Calculated properties

- single Nb-for-Si substitution in the surface plane of Ti5Si3(0001) with mixed Si/Ti termination: BEEF-vdW on rescaled rev-vdW-DF2 geometries (remark: the same calculation in rev-vdW-DF2 missed its lab check on pure metals) substitution energy E_sub (Nb on the Si site, elemental solid reference states) 2.73 eV, energy of the impurity at this site relative to the same kind of site 5.1 Å deep (negative means more stable here) -0.64 eV